Computed values

Cl2PbTe2Tl in P4mm by r2SCAN+rVV10 -> least plasma energy over polarisations 0.08 eV, share of sunlight that a flat surface absorbs 44 %, plasmonic quality −ε1/ε2 at 1550 nm 3.65, reflectance at 1550 nm 70 %, contrast of the reflectance between polarisations at 1550 nm 72 points
O3PbTe in R3m by HSE06 with spin-orbit coupling -> Rashba coefficient of the conduction edge in HSE06 0.24 eV Å, share of the conduction edge's spins on one axis in HSE06 50 %, overall share of the conduction edge's spins on one axis in HSE06 50 %, valley splitting of the valence edge in HSE06 0.000 meV, excess of the least direct gap over the band gap with spin-orbit coupling in HSE06 0.00 eV